Relaxed structures from a DFT study of interstitial C at the C core of the basal 90° Shockley partial in SiC (P63mc)

They can include metastable forms and reference structures, such as a clean host or a free molecule. Learned potentials proposed many of the starting structures, and made any amorphous part.

The defect in the dipole's cell (C449Si448, charge -1, net moment 1 μB), relaxed in r2SCAN:
897
Lattice="19.5304 -20.1947 -1.4829 17.7455 20.1947 1.5496 0 0 12.3107" pbc="T T T"
C 19.09 -17.971 -0.016
Si 20.887 -17.346 -0.009
C 20.974 -15.451 0.007
C 15.684 -15.426 -0.007
Si 17.457 -14.803 0.002
Si 22.767 -14.824 0.014
C 17.497 -12.91 0.019
C 22.81 -12.918 0.031
Si 15.735 -12.277 0.017
Si 21.038 -12.286 0.028
Si 26.384 -12.313 0.046
C 10.429 -10.412 0.024
C 15.738 -10.401 0.03
C 21.052 -10.391 0.041
Si 13.965 -9.781 0.03
Si 19.273 -9.761 0.039
Si 24.619 -9.746 0.05
C 8.652 -7.941 0.019
C 13.949 -7.907 0.044
Si 10.426 -7.344 0.04
Si 15.705 -7.265 0.049
C 31.812 -5.32 0.031
Si 6.941 -4.838 0.019
Si 28.182 -4.577 0.036
C 7.005 -2.976 0.024
C 33.731 -2.814 0.005
C 28.171 -2.602 0.002
Si 5.323 -2.251 -0.038
Si 31.964 -2.152 -0.015
C 26.398 -10.395 0.051
C 19.256 -7.867 0.052
C 24.618 -7.83 0.062
C 29.973 -7.829 0.05
Si 21.026 -7.231 0.06
Si 26.401 -7.178 0.064
C 10.424 -5.495 0.055
C 15.663 -5.389 0.064
C 20.978 -5.341 0.076
C 26.387 -5.256 0.077
Si 12.165 -4.827 0.058
Si 17.407 -4.733 0.072
Si 22.745 -4.693 0.087
C 12.139 -2.963 0.073
C 17.307 -2.845 0.088
C 22.633 -2.799 0.115
Si 10.393 -2.418 0.052
Si 15.512 -2.229 0.094
Si 20.806 -2.188 0.104
Si 26.23 -2.075 0.128
C 15.318 -0.347 0.097
C 20.591 -0.305 0.121
Si 18.783 0.318 0.103
Si 13.473 0.231 0.151
Si 24.052 0.371 0.186
C 25.845 -0.22 0.295
C 29.618 -0.196 1.305
Si 31.406 0.385 1.431
Si 18.235 -17.334 1.525
C 18.321 -15.443 1.54
Si 14.829 -14.777 1.534
Si 20.103 -14.812 1.548
C 4.418 -2.872 1.502
C 30.998 -2.761 1.536
Si 7.861 -2.298 1.549
Si 2.693 -2.213 1.492
Si 34.664 -2.188 1.539
Si 29.209 -2.052 1.502
C 7.969 -0.408 1.537
C 2.868 -0.317 1.461
C 34.868 -0.294 1.502
Si 4.669 0.296 1.455
Si 36.669 0.331 1.522
C 4.895 2.189 1.478
C 31.58 2.274 1.504
Si 6.731 2.796 1.492
Si 33.353 2.881 1.522
Si 28.163 3.023 1.526
C 6.796 4.696 1.513
C 28.176 4.871 1.542
Si 8.612 5.281 1.545
Si 29.945 5.453 1.542
C 8.629 7.217 1.545
C 12.203 9.769 1.546
Si 10.428 10.432 1.54
C 15.799 12.305 1.534
C 21.102 12.288 1.548
Si 17.584 12.929 1.537
Si 12.242 12.97 1.529
C 17.643 14.823 1.521
C 22.911 14.772 1.542
Si 14.098 15.481 1.512
Si 19.435 15.453 1.523
C 19.548 17.351 1.5
Si 17.804 17.994 1.492
C 23.64 -15.462 1.555
C 14.854 -12.896 1.552
C 20.148 -12.913 1.563
C 25.479 -12.932 1.582
Si 13.089 -12.271 1.552
Si 18.381 -12.284 1.561
Si 23.706 -12.289 1.574
C 13.088 -10.407 1.566
C 18.389 -10.397 1.574
C 23.723 -10.385 1.585
Si 11.314 -9.8 1.566
Si 16.615 -9.768 1.573
Si 21.942 -9.753 1.583
Si 27.291 -9.748 1.593
C 11.306 -7.941 1.575
C 16.596 -7.882 1.587
C 21.932 -7.85 1.596
C 27.297 -7.819 1.599
Si 7.776 -7.333 1.556
Si 13.061 -7.297 1.584
Si 18.358 -7.245 1.593
Si 23.71 -7.209 1.603
Si 29.081 -7.173 1.588
C 7.791 -5.478 1.554
C 13.033 -5.431 1.602
C 18.308 -5.361 1.609
C 23.672 -5.31 1.62
C 29.094 -5.237 1.577
Si 9.548 -4.862 1.585
Si 14.77 -4.761 1.605
Si 20.064 -4.715 1.618
Si 30.925 -4.663 1.567
Si 25.45 -4.645 1.627
C 9.562 -3.001 1.606
C 14.683 -2.888 1.623
C 19.952 -2.824 1.639
Si 12.895 -2.253 1.623
Si 18.142 -2.206 1.632
C 12.641 -0.448 1.631
C 17.943 -0.321 1.643
Si 9.834 0.126 1.639
Si 16.12 0.292 1.642
C 10.331 2.024 1.582
C 15.936 2.189 1.614
C 21.252 2.23 1.631
C 26.428 2.392 1.635
Si 12.221 2.654 1.595
Si 17.695 2.828 1.616
Si 22.987 2.879 1.637
C 12.194 4.61 1.575
C 17.611 4.72 1.596
C 22.921 4.764 1.606
Si 13.99 5.29 1.582
Si 19.374 5.362 1.598
Si 24.662 5.436 1.595
C 13.977 7.215 1.567
C 19.337 7.257 1.581
C 24.643 7.306 1.579
C 29.952 7.321 1.56
Si 12.195 7.849 1.558
Si 17.554 7.873 1.574
Si 22.869 7.901 1.581
Si 28.179 7.927 1.564
C 17.549 9.767 1.558
C 22.858 9.773 1.569
Si 15.774 10.4 1.55
Si 21.09 10.401 1.562
Si 26.399 10.391 1.572
Si 22.875 12.897 1.553
C 25.359 -2.746 1.663
Si 23.496 -2.156 1.659
C 23.229 -0.278 1.71
Si 21.428 0.339 1.665
Si 26.625 0.547 1.877
Si 28.83 0.55 2.807
Si 5.298 -2.252 3.047
C 5.438 -0.351 3.017
C 32.231 -0.265 2.985
Si 2.031 0.322 3.009
Si 7.22 0.251 2.994
Si 34.028 0.347 3.036
C 2.214 2.214 3.017
C 29.005 2.396 3.044
Si 4.025 2.835 3.022
Si 30.763 2.944 3.05
C 16.889 17.361 3.036
C 19.087 -17.971 3.066
Si 20.883 -17.343 3.075
C 15.684 -15.426 3.071
C 20.972 -15.449 3.087
Si 17.457 -14.802 3.08
Si 22.764 -14.82 3.095
C 17.496 -12.91 3.096
C 22.808 -12.915 3.11
Si 15.734 -12.277 3.094
Si 21.037 -12.284 3.106
Si 26.383 -12.308 3.126
C 10.429 -10.412 3.101
C 15.737 -10.4 3.108
C 21.051 -10.39 3.119
C 26.398 -10.391 3.13
Si 13.964 -9.779 3.107
Si 19.273 -9.761 3.116
Si 24.618 -9.745 3.128
C 8.652 -7.943 3.097
C 13.948 -7.905 3.12
C 19.256 -7.866 3.13
C 24.618 -7.829 3.139
C 29.973 -7.827 3.128
Si 10.422 -7.336 3.108
Si 15.704 -7.263 3.127
Si 21.027 -7.231 3.137
Si 26.401 -7.177 3.142
C 10.412 -5.485 3.12
C 15.659 -5.386 3.144
C 31.812 -5.32 3.109
Si 6.934 -4.836 3.078
Si 12.145 -4.805 3.137
Si 17.403 -4.731 3.149
Si 28.182 -4.577 3.113
C 6.989 -2.971 3.061
C 33.732 -2.814 3.084
C 28.172 -2.603 3.079
Si 31.965 -2.152 3.063
Si 13.376 0.231 3.149
C 7.583 2.139 3.05
C 13.212 2.136 3.139
C 34.196 2.237 3.06
Si 9.473 2.681 3.12
Si 14.992 2.79 3.139
C 9.497 4.621 3.104
C 14.921 4.69 3.124
C 20.275 4.738 3.141
C 25.544 4.836 3.135
C 30.808 4.816 3.076
Si 5.913 5.35 3.051
Si 11.3 5.268 3.107
Si 16.697 5.34 3.127
Si 22.029 5.385 3.141
Si 27.298 5.471 3.092
C 11.302 7.204 3.096
C 16.665 7.243 3.113
C 21.996 7.271 3.122
C 27.294 7.33 3.101
Si 9.525 7.858 3.085
Si 14.875 7.857 3.102
Si 20.218 7.884 3.117
Si 25.52 7.92 3.115
C 9.535 9.785 3.079
C 14.879 9.762 3.089
C 20.207 9.769 3.102
C 25.513 9.78 3.111
Si 13.102 10.408 3.082
Si 18.437 10.401 3.094
Si 23.741 10.396 3.106
C 13.126 12.323 3.07
C 18.457 12.298 3.079
C 23.745 12.271 3.095
Si 14.919 12.939 3.07
Si 20.234 12.92 3.083
C 14.974 14.837 3.055
C 20.285 14.809 3.069
Si 22.067 15.428 3.074
Si 16.776 15.463 3.056
C 20.978 -5.34 3.154
C 26.388 -5.256 3.155
Si 22.745 -4.693 3.164
C 12.085 -2.927 3.163
C 17.296 -2.841 3.167
C 22.633 -2.799 3.192
Si 10.319 -2.366 3.194
Si 15.493 -2.224 3.158
Si 20.807 -2.187 3.18
Si 26.23 -2.075 3.206
C 15.264 -0.343 3.182
C 20.593 -0.304 3.198
Si 18.785 0.319 3.177
C 18.609 2.213 3.157
C 23.868 2.262 3.182
Si 20.357 2.851 3.163
Si 25.569 2.974 3.172
Si 24.053 0.371 3.263
C 25.847 -0.219 3.373
C 9.762 -0.563 3.487
C 8.232 -0.554 4.272
C 29.618 -0.195 4.382
Si 31.406 0.385 4.509
Si 18.232 -17.333 4.604
C 23.64 -15.457 4.635
C 18.32 -15.441 4.618
Si 14.828 -14.777 4.612
Si 20.101 -14.81 4.627
C 14.854 -12.895 4.63
C 20.147 -12.911 4.642
Si 13.089 -12.27 4.629
Si 18.38 -12.283 4.639
C 13.087 -10.406 4.642
Si 11.313 -9.799 4.64
Si 16.615 -9.767 4.65
C 11.304 -7.937 4.646
Si 7.77 -7.337 4.631
C 7.782 -5.483 4.625
Si 30.925 -4.662 4.645
C 4.416 -2.878 4.588
C 30.998 -2.761 4.614
Si 7.875 -2.38 4.577
Si 2.693 -2.213 4.578
Si 34.663 -2.188 4.62
Si 29.209 -2.052 4.58
C 2.86 -0.315 4.559
C 34.865 -0.294 4.584
Si 4.657 0.306 4.551
Si 36.665 0.332 4.608
C 4.888 2.2 4.566
C 31.58 2.274 4.582
Si 6.727 2.809 4.573
Si 33.353 2.881 4.6
Si 28.163 3.023 4.604
C 6.792 4.708 4.596
C 28.176 4.871 4.62
Si 8.611 5.291 4.631
Si 29.945 5.452 4.62
C 8.628 7.224 4.626
C 13.987 7.23 4.645
C 29.952 7.321 4.638
Si 12.198 7.852 4.633
Si 17.554 7.874 4.649
Si 28.179 7.926 4.641
C 12.204 9.771 4.622
C 17.549 9.767 4.634
C 22.858 9.773 4.646
Si 10.429 10.434 4.617
Si 15.774 10.4 4.626
Si 21.089 10.4 4.639
Si 26.399 10.39 4.65
C 15.798 12.304 4.611
C 21.1 12.286 4.625
Si 17.583 12.929 4.614
Si 22.873 12.895 4.63
Si 12.242 12.97 4.606
C 17.64 14.822 4.6
C 22.906 14.769 4.619
Si 14.098 15.481 4.59
Si 19.431 15.452 4.604
C 19.54 17.349 4.587
Si 17.798 17.994 4.575
C 17.976 19.89 4.551
C 25.479 -12.928 4.661
Si 23.705 -12.287 4.653
C 18.389 -10.396 4.652
C 23.723 -10.383 4.663
Si 21.941 -9.752 4.661
Si 27.291 -9.745 4.671
C 16.596 -7.881 4.663
C 21.932 -7.85 4.674
C 27.297 -7.817 4.678
Si 13.06 -7.295 4.656
Si 18.358 -7.245 4.67
Si 23.71 -7.208 4.681
Si 29.081 -7.172 4.666
C 13.028 -5.426 4.671
C 18.308 -5.36 4.685
C 23.672 -5.31 4.698
C 29.094 -5.237 4.655
Si 9.548 -4.9 4.669
Si 14.762 -4.754 4.679
Si 20.064 -4.715 4.695
Si 25.451 -4.645 4.704
C 9.557 -3.074 4.713
C 14.666 -2.865 4.698
C 19.952 -2.823 4.714
C 25.359 -2.745 4.741
Si 12.874 -2.263 4.703
Si 18.143 -2.203 4.703
Si 23.497 -2.156 4.736
C 17.943 -0.319 4.712
Si 16.121 0.299 4.698
Si 21.43 0.339 4.741
C 10.486 2.093 4.676
C 15.936 2.195 4.682
C 21.253 2.231 4.707
C 26.428 2.392 4.713
Si 12.291 2.751 4.67
Si 17.697 2.832 4.687
Si 22.988 2.88 4.714
C 12.227 4.661 4.654
C 17.612 4.723 4.671
C 22.921 4.764 4.683
Si 14.011 5.317 4.657
Si 19.375 5.363 4.674
Si 24.662 5.436 4.672
C 19.338 7.258 4.658
C 24.643 7.307 4.657
Si 22.869 7.9 4.658
C 12.565 -0.387 4.755
C 23.23 -0.277 4.787
Si 10.683 0.192 4.856
Si 26.625 0.547 4.955
Si 7.476 0.223 5.848
Si 28.829 0.55 5.885
C 5.595 -0.348 6.022
C 19.086 -17.968 6.144
C 15.683 -15.426 6.149
C 7.012 -2.969 6.136
Si 5.333 -2.245 6.107
Si 31.964 -2.152 6.141
C 32.229 -0.265 6.063
Si 2.039 0.325 6.097
Si 34.024 0.348 6.115
C 7.661 2.128 6.071
C 2.214 2.218 6.099
C 34.194 2.238 6.139
C 29.004 2.396 6.122
Si 4.026 2.84 6.101
Si 30.762 2.944 6.127
Si 5.913 5.356 6.13
C 13.126 12.324 6.148
Si 14.919 12.94 6.148
C 14.974 14.837 6.133
C 20.285 14.807 6.148
Si 16.776 15.463 6.136
C 16.888 17.361 6.119
Si 20.882 -17.34 6.152
C 20.971 -15.446 6.165
Si 17.456 -14.801 6.158
Si 22.764 -14.819 6.173
C 17.496 -12.909 6.174
C 22.808 -12.914 6.188
Si 15.734 -12.277 6.172
Si 21.037 -12.283 6.184
Si 26.385 -12.308 6.204
C 10.429 -10.411 6.177
C 15.737 -10.4 6.185
C 21.051 -10.389 6.196
C 26.398 -10.391 6.208
Si 13.965 -9.78 6.182
Si 19.273 -9.76 6.194
Si 24.619 -9.745 6.206
C 8.65 -7.94 6.175
C 13.949 -7.906 6.192
C 19.256 -7.866 6.207
C 24.618 -7.829 6.217
C 29.973 -7.826 6.206
Si 10.426 -7.349 6.188
Si 15.704 -7.262 6.201
Si 21.027 -7.231 6.214
Si 26.401 -7.177 6.22
C 10.422 -5.504 6.203
C 15.66 -5.382 6.214
C 20.979 -5.34 6.231
C 26.388 -5.256 6.233
C 31.812 -5.32 6.187
Si 6.94 -4.837 6.156
Si 12.153 -4.82 6.215
Si 17.405 -4.731 6.223
Si 22.746 -4.693 6.242
Si 28.182 -4.577 6.191
C 12.104 -2.941 6.243
C 17.301 -2.84 6.238
C 33.731 -2.814 6.163
C 28.172 -2.602 6.157
Si 15.505 -2.224 6.231
C 15.292 -0.34 6.241
Si 13.468 0.268 6.246
Si 18.788 0.321 6.248
C 13.251 2.165 6.217
C 18.61 2.214 6.232
Si 9.542 2.694 6.187
Si 15.022 2.811 6.217
Si 20.358 2.852 6.239
Si 25.568 2.974 6.249
C 9.519 4.631 6.178
C 14.935 4.706 6.202
C 20.276 4.739 6.218
C 25.544 4.836 6.213
C 30.808 4.816 6.154
Si 11.316 5.29 6.186
Si 16.707 5.349 6.205
Si 22.029 5.385 6.218
Si 27.298 5.47 6.169
C 11.307 7.217 6.175
C 16.67 7.249 6.191
C 21.996 7.272 6.2
C 27.294 7.33 6.178
Si 9.527 7.865 6.164
Si 14.882 7.866 6.181
Si 20.218 7.885 6.195
Si 25.519 7.92 6.192
C 9.536 9.789 6.157
C 14.881 9.768 6.167
C 20.207 9.769 6.18
C 25.512 9.78 6.189
Si 13.103 10.41 6.16
Si 18.437 10.402 6.172
Si 23.739 10.394 6.184
C 18.456 12.298 6.157
C 23.742 12.267 6.173
Si 20.234 12.919 6.161
Si 22.067 15.424 6.154
C 22.634 -2.799 6.269
Si 10.342 -2.397 6.264
Si 20.807 -2.187 6.256
Si 26.23 -2.075 6.283
C 20.594 -0.304 6.272
Si 24.053 0.371 6.341
C 23.868 2.262 6.26
C 9.937 -0.559 6.508
C 25.846 -0.219 6.451
C 8.36 -0.534 7.212
C 29.616 -0.195 7.46
Si 7.929 -2.35 7.641
C 2.931 -0.313 7.619
Si 4.77 0.304 7.59
Si 31.404 0.385 7.587
C 4.923 2.197 7.625
Si 6.763 2.796 7.615
C 17.981 19.891 7.638
Si 18.232 -17.332 7.681
C 23.645 -15.464 7.706
C 18.319 -15.441 7.696
Si 14.828 -14.777 7.69
Si 20.101 -14.809 7.704
C 14.855 -12.896 7.708
C 20.146 -12.911 7.719
C 25.482 -12.938 7.736
Si 13.09 -12.272 7.707
Si 18.38 -12.283 7.716
Si 23.708 -12.291 7.73
C 13.089 -10.408 7.719
C 18.389 -10.396 7.729
C 23.724 -10.386 7.741
Si 11.315 -9.805 7.718
Si 16.615 -9.767 7.727
Si 21.942 -9.753 7.739
Si 27.291 -9.746 7.749
C 11.31 -7.948 7.724
C 16.595 -7.881 7.739
Si 7.771 -7.331 7.712
Si 13.064 -7.304 7.732
Si 18.358 -7.245 7.746
Si 29.081 -7.172 7.744
C 7.787 -5.471 7.708
C 13.04 -5.438 7.745
C 29.094 -5.237 7.733
Si 9.559 -4.907 7.744
Si 30.924 -4.662 7.723
C 4.45 -2.862 7.663
C 30.996 -2.761 7.692
Si 2.719 -2.21 7.651
Si 34.663 -2.188 7.698
Si 29.208 -2.052 7.658
C 34.864 -0.293 7.662
Si 36.663 0.334 7.686
C 10.53 2.087 7.746
C 31.579 2.274 7.66
Si 33.352 2.881 7.678
Si 28.163 3.023 7.682
C 6.808 4.698 7.657
C 12.241 4.674 7.731
C 17.617 4.726 7.75
C 28.176 4.871 7.697
Si 8.623 5.291 7.704
Si 14.022 5.328 7.736
Si 29.945 5.452 7.697
C 8.631 7.225 7.702
C 13.992 7.237 7.723
C 19.34 7.259 7.736
C 24.643 7.306 7.735
C 29.952 7.321 7.715
Si 12.202 7.859 7.713
Si 17.557 7.877 7.729
Si 22.869 7.9 7.737
Si 28.178 7.927 7.718
C 12.205 9.775 7.701
C 17.55 9.77 7.714
C 22.858 9.773 7.725
Si 10.429 10.436 7.695
Si 15.775 10.403 7.705
Si 21.089 10.401 7.718
Si 26.398 10.391 7.728
C 15.799 12.306 7.69
C 21.102 12.287 7.703
Si 17.584 12.93 7.693
Si 22.875 12.896 7.708
Si 12.242 12.971 7.685
C 17.643 14.823 7.679
C 22.912 14.771 7.697
Si 14.098 15.482 7.668
Si 19.434 15.452 7.684
C 19.546 17.349 7.671
Si 17.802 17.994 7.658
C 21.932 -7.85 7.752
C 27.297 -7.817 7.755
Si 23.71 -7.209 7.759
C 18.309 -5.36 7.761
C 23.672 -5.31 7.776
Si 14.773 -4.76 7.756
Si 20.065 -4.715 7.771
Si 25.45 -4.645 7.782
C 9.588 -3.079 7.784
C 14.693 -2.872 7.771
C 19.954 -2.823 7.79
C 25.359 -2.745 7.819
Si 12.916 -2.273 7.776
Si 18.147 -2.205 7.779
Si 23.496 -2.156 7.814
C 12.684 -0.385 7.807
C 17.952 -0.32 7.784
Si 16.143 0.303 7.774
Si 21.428 0.339 7.818
C 15.948 2.198 7.762
C 21.251 2.231 7.785
C 26.428 2.392 7.791
Si 12.32 2.77 7.751
Si 17.705 2.835 7.767
Si 22.987 2.88 7.792
C 22.921 4.764 7.761
Si 19.379 5.365 7.753
Si 24.662 5.436 7.75
C 23.229 -0.277 7.865
Si 10.858 0.184 7.878
Si 26.624 0.547 8.034
Si 7.576 0.268 8.826
Si 28.828 0.55 8.963
C 5.68 -0.34 9.105
C 32.228 -0.264 9.141
C 7.679 2.147 9.135
C 19.09 -17.97 9.217
Si 20.887 -17.343 9.223
C 15.683 -15.426 9.227
C 20.974 -15.449 9.24
Si 17.456 -14.802 9.236
Si 22.768 -14.824 9.247
Si 15.734 -12.278 9.25
Si 6.962 -4.805 9.245
C 7.069 -2.898 9.246
C 33.73 -2.814 9.24
C 28.171 -2.602 9.235
Si 5.367 -2.23 9.191
Si 31.963 -2.152 9.218
Si 2.062 0.325 9.153
Si 34.023 0.348 9.192
C 2.224 2.218 9.166
C 34.194 2.238 9.216
C 29.004 2.396 9.2
Si 4.04 2.832 9.166
Si 30.762 2.944 9.205
C 9.529 4.629 9.25
C 30.808 4.817 9.232
Si 5.922 5.339 9.201
Si 27.298 5.471 9.247
Si 9.528 7.865 9.241
C 9.536 9.789 9.235
C 14.881 9.769 9.246
Si 13.103 10.411 9.239
C 13.126 12.325 9.226
C 18.46 12.3 9.235
Si 14.919 12.94 9.226
Si 20.238 12.923 9.239
C 14.974 14.837 9.211
C 20.295 14.812 9.226
Si 22.08 15.435 9.231
Si 16.777 15.463 9.214
C 16.887 17.361 9.196
C 17.496 -12.909 9.252
C 22.809 -12.918 9.264
Si 21.038 -12.285 9.261
Si 26.385 -12.312 9.279
C 10.43 -10.411 9.257
C 15.738 -10.401 9.263
C 21.052 -10.391 9.274
C 26.398 -10.394 9.285
Si 13.965 -9.782 9.261
Si 19.273 -9.761 9.272
Si 24.619 -9.746 9.283
C 8.652 -7.942 9.252
C 13.95 -7.908 9.272
C 19.256 -7.866 9.284
C 24.618 -7.829 9.295
C 29.973 -7.827 9.284
Si 10.431 -7.357 9.264
Si 15.705 -7.265 9.28
Si 21.027 -7.231 9.292
Si 26.401 -7.178 9.297
C 10.434 -5.517 9.273
C 15.664 -5.386 9.293
C 20.978 -5.341 9.308
C 26.387 -5.256 9.311
C 31.812 -5.32 9.265
Si 12.172 -4.838 9.29
Si 17.409 -4.733 9.302
Si 22.745 -4.693 9.319
Si 28.181 -4.577 9.269
C 12.154 -2.97 9.31
C 17.311 -2.843 9.317
C 22.633 -2.799 9.347
Si 10.406 -2.431 9.318
Si 15.521 -2.228 9.313
Si 20.807 -2.188 9.334
C 15.33 -0.343 9.317
Si 13.527 0.27 9.328
Si 18.788 0.32 9.33
C 13.264 2.166 9.299
C 18.609 2.213 9.313
C 23.867 2.262 9.338
Si 9.568 2.688 9.255
Si 15.031 2.814 9.3
Si 20.357 2.851 9.319
Si 25.568 2.974 9.327
C 14.939 4.709 9.281
C 20.276 4.739 9.297
C 25.544 4.836 9.29
Si 11.321 5.294 9.264
Si 16.71 5.35 9.285
Si 22.029 5.385 9.297
C 11.309 7.219 9.252
C 16.672 7.25 9.269
C 21.996 7.272 9.278
C 27.294 7.331 9.256
Si 14.883 7.868 9.261
Si 20.219 7.886 9.274
Si 25.519 7.92 9.27
C 20.209 9.771 9.259
C 25.512 9.78 9.267
Si 18.438 10.403 9.251
Si 23.74 10.396 9.262
C 23.744 12.27 9.251
Si 26.229 -2.075 9.361
C 10.211 -0.569 9.422
C 20.593 -0.304 9.351
Si 24.051 0.371 9.419
C 25.845 -0.219 9.529
C 8.823 -0.401 9.918
C 29.616 -0.195 10.538
C 4.444 -2.862 10.728
Si 2.715 -2.209 10.719
Si 29.208 -2.052 10.736
C 2.924 -0.314 10.679
C 34.868 -0.293 10.735
Si 4.759 0.301 10.656
Si 31.404 0.385 10.665
C 4.918 2.19 10.696
C 31.579 2.274 10.738
Si 6.757 2.766 10.695
C 6.808 4.68 10.733
Si 14.097 15.482 10.746
C 19.552 17.351 10.738
Si 17.807 17.995 10.729
C 17.995 19.892 10.702
Si 18.235 -17.333 10.756
C 23.645 -15.468 10.783
C 18.321 -15.442 10.773
Si 14.828 -14.777 10.768
Si 20.103 -14.812 10.78
C 14.855 -12.896 10.786
C 20.148 -12.913 10.796
C 25.482 -12.94 10.811
Si 13.09 -12.271 10.785
Si 18.381 -12.284 10.794
Si 23.708 -12.292 10.806
C 13.089 -10.407 10.798
C 18.39 -10.397 10.807
C 23.724 -10.387 10.818
Si 11.315 -9.802 10.799
Si 16.615 -9.768 10.805
Si 21.942 -9.754 10.816
Si 27.291 -9.748 10.826
C 11.307 -7.942 10.809
C 16.596 -7.882 10.818
C 21.932 -7.851 10.83
C 27.297 -7.819 10.833
Si 7.772 -7.333 10.788
Si 13.065 -7.306 10.815
Si 18.358 -7.246 10.825
Si 23.71 -7.209 10.836
Si 29.081 -7.173 10.822
C 7.79 -5.476 10.788
C 13.043 -5.443 10.829
C 18.309 -5.361 10.841
C 29.094 -5.238 10.81
Si 9.568 -4.925 10.811
Si 14.777 -4.765 10.837
Si 30.924 -4.663 10.8
C 9.616 -3.114 10.83
C 30.996 -2.761 10.769
Si 34.664 -2.188 10.772
Si 36.67 0.333 10.754
C 10.534 2.083 10.82
C 15.941 2.193 10.848
Si 12.318 2.77 10.834
Si 33.352 2.881 10.756
Si 28.163 3.023 10.759
C 12.24 4.672 10.809
C 17.613 4.723 10.83
C 22.921 4.764 10.84
C 28.176 4.871 10.775
Si 8.618 5.287 10.773
Si 14.02 5.324 10.816
Si 19.377 5.364 10.832
Si 24.662 5.436 10.828
Si 29.945 5.453 10.775
C 8.63 7.221 10.776
C 13.991 7.234 10.8
C 19.338 7.258 10.815
C 24.643 7.306 10.813
C 29.952 7.321 10.793
Si 12.201 7.855 10.793
Si 17.556 7.876 10.808
Si 22.869 7.901 10.814
Si 28.179 7.927 10.797
C 12.205 9.772 10.78
C 17.55 9.769 10.792
C 22.859 9.773 10.802
Si 10.429 10.434 10.774
Si 15.775 10.401 10.785
Si 21.092 10.404 10.796
Si 26.398 10.39 10.805
C 15.8 12.306 10.769
C 21.108 12.294 10.781
Si 17.585 12.93 10.77
Si 22.883 12.906 10.786
Si 12.242 12.97 10.763
C 17.645 14.823 10.756
C 22.929 14.789 10.775
Si 19.437 15.454 10.758
C 23.672 -5.31 10.854
Si 20.065 -4.716 10.85
Si 25.45 -4.645 10.86
C 14.706 -2.879 10.852
C 19.954 -2.824 10.87
C 25.358 -2.745 10.897
Si 7.955 -2.392 10.853
Si 12.933 -2.284 10.856
Si 18.148 -2.206 10.862
Si 23.495 -2.156 10.892
C 12.759 -0.398 10.875
C 17.954 -0.321 10.868
C 23.227 -0.278 10.943
Si 10.986 0.19 10.897
Si 16.142 0.298 10.87
Si 21.426 0.338 10.898
C 21.251 2.23 10.864
C 26.428 2.392 10.869
Si 17.7 2.832 10.85
Si 22.987 2.879 10.87
Si 26.624 0.547 11.111
C 8.602 -0.614 11.33
Si 28.829 0.55 12.041
C 9.971 -0.621 12.185
C 5.524 -0.352 12.213
C 32.23 -0.264 12.217
Si 2.052 0.322 12.223
C 2.222 2.214 12.241
Si 4.037 2.828 12.243
Si 7.324 0.259 12.325
Si 34.027 0.347 12.268
C 7.616 2.14 12.251
C 34.196 2.238 12.293
C 29.004 2.396 12.277
Si 9.5 2.683 12.319
Si 30.762 2.944 12.283
C 9.506 4.623 12.317
C 30.808 4.817 12.31
Si 5.921 5.337 12.276
Si 11.305 5.273 12.342
Si 27.298 5.471 12.325
C 11.304 7.207 12.33
C 16.666 7.245 12.348
C 27.294 7.331 12.334
Si 9.526 7.858 12.318
Si 14.877 7.859 12.341
Si 25.52 7.92 12.348
C 9.535 9.785 12.312
C 14.879 9.763 12.326
C 20.209 9.771 12.336
C 25.513 9.781 12.345
Si 13.103 10.408 12.318
Si 18.438 10.403 12.329
Si 23.74 10.396 12.339
C 13.126 12.323 12.304
C 18.46 12.3 12.312
C 23.744 12.27 12.328
Si 14.919 12.94 12.304
Si 20.238 12.924 12.316
C 14.974 14.837 12.288
C 20.294 14.813 12.301
Si 22.079 15.435 12.305
Si 16.777 15.463 12.289
C 16.889 17.361 12.269
C 13.232 2.137 12.385
C 18.608 2.212 12.393
C 23.868 2.262 12.416
Si 15.004 2.795 12.386
Si 20.356 2.85 12.398
Si 25.568 2.974 12.405
C 14.926 4.694 12.36
C 20.275 4.738 12.375
C 25.544 4.836 12.368
Si 16.7 5.342 12.365
Si 22.029 5.385 12.375
C 21.996 7.272 12.356
Si 20.218 7.885 12.351
C 17.989 19.891 13.774
